Computed values

PBE predicts that monoclinic GeSiN2O (Cm) (uniaxial [100] strain of -3%, laterally clamped) has an effective mass of electrons of 0.45 m_e.

r2SCAN predicts that orthorhombic WO3 (Cmcm) has an effective mass of electrons of 0.38 m_e. When WO3 (P21/c) is measured, the electron mass is 0.9 m_e (298 K, approximate value).

PBEsol predicts that trigonal CdZrCSe (P3m1) (remark: doubtful) has an effective mass of electrons of 5.84 m_e.

r2SCAN predicts that SiO2 (P6222) (+1.5% uniaxial strain along [1-100], other dimensions held) has an effective mass of electrons of 0.52 m_e. Experiment gives SiO2 (amorphous) an electron mass of 0.5 m_e (film, tunnelling effective mass, thermally grown thin oxide, Fowler-Nordheim tunnelling).

PBE predicts that triclinic YIn2Ga9N12 (P1) (+1.5% isotropic strain within the (010) plane) has an effective mass of electrons of 0.12 m_e.

PBEsol gives a two-dimensional structure of SnGeSe2 (under an in-plane biaxial strain of +2.4%) (remark: doubtful) an effective mass of electrons of 0.22 m_e.

PBEsol predicts that Pb2SnTiO6 (Pmm2) has an effective mass of electrons of 0.69 m_e.

PBEsol gives trigonal InGaAlP3 (P3m1) an effective mass of electrons of 0.14 m_e.

vdW-DF2 predicts that orthorhombic KScZr2O6 (Pmm2) has an effective mass of electrons of 1.02 m_e.

PBEsol predicts that tetragonal Ba2ZnN2 (I4/mmm) (-1% isotropic strain within the (100) plane) has an effective mass of electrons of 0.84 m_e.

PBE predicts that monoclinic MgGeO3 (C2/m) has an effective mass of electrons of 0.31 m_e.

revPBE gives InGaN2 (P3m1) (-0.5% uniaxial strain along [0001]) an effective mass of electrons of 0.06 m_e.

AM05 gives monoclinic Mg5ZnO6 (C2/m) an effective mass of electrons of 0.31 m_e.

PBEsol predicts that InGaO3 (Cm) (+3% uniaxial strain along [001]) has an effective mass of electrons of 0.18 m_e.

LDA gives brookite TiO2 (Pbca) (-1% strain applied along the [001] axis) an effective mass of electrons of 1.65 m_e. Experimentally, unstrained TiO2 (anatase, I41/amd) has an electron mass of 1 m_e (approximate).

LDA predicts that orthorhombic CsCdClI2 (Pmmm) ((010) plane strained biaxially by +1%, remaining dimensions unchanged) has an effective mass of electrons of 0.24 m_e.